Calculated properties

| Crystal | Space group | Method | Bulk modulus B [GPa] |
|---|---|---|---|
| La2Ni3GaSi4 | No. 115 | r2SCAN | 123 |